compound; case; method; remark; result
cyclo-CH(CH2CH3)CH2CH2CH2CH2_ads at the Ir(100) surface; -; r2SCAN+rVV10//rev-vdW-DF2; the same calculation in rev-vdW-DF2 missed its lab check; "adsorption energy ΔE_ads (exothermic negative) -1.14 eV; ΔE_form (ref. CH4(g) and H2(g)) 4.13 eV"
Al(C2H5)Cl2 adspecies on the Al termination of NiAl(100); -; RPBE//rev-vdW-DF2; the same calculation in rev-vdW-DF2 missed its lab check; "adsorption energy ΔE_ads (exothermic negative) -1.69 eV; formation energy w.r.t. Al(s) + CH4(g) + HCl(g) + H2(g) -2.19 eV"
AlH3(N(CH3)3) adsorbed on Ru(0001) precovered with 2.5 acac per nm²; 1.59 nm² cell, acac: acetylacetonate; optB88-vdW//rev-vdW-DF2; the same calculation in rev-vdW-DF2 missed its lab check on clean surfaces; adsorption energy ΔE_ads (exothermic negative) -3.28 eV
pyrrole adsorbed on bare monoclinic HfO2(-111); coverage 0.76 per nm², intact; RPBE-D3//r2SCAN+rVV10; -; adsorbate binding energy Eb (more negative = stronger binding) -1.06 eV
N2O(ads) on PF3-precovered Mo(110) with a PF3 areal density of 3.6 × 10^14 cm⁻²; 1.12 nm² cell; r2SCAN+rVV10//rev-vdW-DF2; "the same calculation in rev-vdW-DF2 missed its lab check on clean surfaces; an adsorbed state may be short-lived; only a state on top of the layer, and a chemisorbed one may have been missed; it may split as it lands"; adsorption energy ΔE_ads (exothermic negative) -0.13 eV
Hacac adsorbed on Rh(100); Hacac: acetylacetone (enol); RPBE//rev-vdW-DF2; the same calculation in rev-vdW-DF2 missed its lab check; "adsorption energy ΔE_ads (exothermic negative) -0.25 eV; formation energy w.r.t. CH4(g) + H2O(g) + H2(g) 5.87 eV"
hexafluoroacetylacetone (enol) adsorbed on GaN(0001), with NH2 on three in four of the top Ga atoms and NH3 on the rest; coverage 0.95 per nm², intact; rev-vdW-DF2//r2SCAN+rVV10; "not checked against measurements; the slab has an unscreened polarization field; at best metastable, as a reacted form is lower in r2SCAN+rVV10"; adsorbate binding energy Eb (more negative = stronger binding) -0.54 eV
CH3C(CH2)CH3 adsorbed on Si-terminated tetragonal WSi2(112) precovered with 7.2 N per nm²; 1.24 nm² cell; RPBE//rev-vdW-DF2; "the same calculation in rev-vdW-DF2 missed its lab check on clean surfaces; the surface itself rearranges"; "adsorption energy ΔE_ads (exothermic negative) -0.17 eV; change in adsorption energy relative to the clean surface (positive = weaker binding) 0.12 eV"
Hf(NEtMe)4 adsorbed on bare Al(111); coverage 0.69 per nm², intact; vdW-DF2; the same calculation in r2SCAN+rVV10 missed its lab check; adsorbate binding energy Eb (more negative = stronger binding) -0.81 eV
Si3H8 adsorbed on Si-terminated CoSi2(111) precovered with 2.7 Me-amd per nm²; 1.49 nm² cell, Me-amd: N,N'-dimethylacetamidinate; rev-vdW-DF2; "this method missed its lab check on clean surfaces; the layer has a lower arrangement that the search missed"; adsorption energy ΔE_ads (exothermic negative) -0.50 eV
MoBr3(ads) on Mo3Si(110) with Si termination and a precoverage of 17.7 Si/nm²; 1.35 nm² cell; r2SCAN+rVV10//rev-vdW-DF2; "the same calculation in rev-vdW-DF2 missed its lab check on clean surfaces; the surface itself rearranges; an adsorbed state may be short-lived; the search may have missed a lower arrangement of the layer"; "adsorption energy ΔE_ads (exothermic negative) -4.16 eV; change in adsorption energy relative to the clean surface (positive = weaker binding) 0.13 eV"
RuCl4 adsorbed on the Al-terminated RuAl(100) surface pre-covered by 16.7 H nm⁻²; 1.07 nm² cell; optB88-vdW//rev-vdW-DF2; "the same calculation in rev-vdW-DF2 missed its lab check on clean surfaces; the layer rearranges into a higher form than its reference, and a lower one may exist; it may split as it lands"; "adsorption energy ΔE_ads (exothermic negative) -7.05 eV; change in adsorption energy relative to the clean surface (positive = weaker binding) -0.11 eV"